DFT results

PBE+D3(BJ) predicts that MoSeTe (C2/m) has a mean spacing of the layers of 6.668 Å.

GGA-PBEsol gives a (11-20)-oriented surface of NiFeMn (P3m1, #156) (6.1 Å film) (remark: doubtful) a density of states within about 0.2 eV of the Fermi level of 1.636 states/eV per atom.

rev-vdW-DF2 predicts that ScInAl2N4 (R-3m) has a theoretical smallest direct gap of 2.344 eV.

GGA-PBEsol predicts that a (100)-oriented surface of rutile VO2 (P4_2/mnm, #136) (11.3 Å film) has a surface energy of 0.70 J/m2.